With r2SCAN ΔSCF on r2SCAN+rVV10 geometries, we obtain for a surface Co atom (bonded to 9 Co, and to 2 C of the adsorbate; 0.2 Å above the adsorbate-free surface's top heavy atom) beside reacted EtI (split into C2H5 (on Co) and I (on Co)) on adsorbate-free Co (0001) facet (surface coverage 1.19 nm⁻²) (remark: its lab check passed, but had no case like this; other products may be lower; about the mean of a spin-split line) a Co 2p3/2 chemical shift referenced to the substrate's own Co 2p3/2 line of -0.05 eV, an initial-state contribution to the Co 2p3/2 core-level shift relative to the substrate peak of -0.16 eV and a Co 2p3/2 final-state shift vs. the substrate line of 0.11 eV. Calculations on a surface Co atom (bonded to 7 Si, and to C of the adsorbate; 0.3 Å below the adsorbate-free surface's top heavy atom) beside reacted Co(CO)3(NO) (split into C2CoNO3 (on Co and Si) and CO (on Co)) on bare CoSi2(111), ending in a Si-Co-Si trilayer (coverage 0.91 per nm²) with PBEsol ΔSCF on r2SCAN+rVV10 geometries (remark: its lab check passed, but had no case like this; other products may be lower) yield a Co 2p3/2 chemical shift referenced to the substrate's own Co 2p3/2 line of 0.50 eV.